{"formula": "Rb2TeCl4", "sg": "I4/mmm, no. 139", "xc": "derived from HSE06, and from the study of self-trapping (r²SCAN+rVV10, with the carrier's self-interaction removed)", "computed band gap less the depth of the self-trapped hole's level [eV]": 1.69}
{"formula": "Rb2GeBr4", "sg": "Pnma, no. 62", "xc": "derived from HSE06, and from the study of self-trapping (r²SCAN, with the carrier's self-interaction removed)", "computed band gap less the depth of the self-trapped hole's level [eV]": 1.89}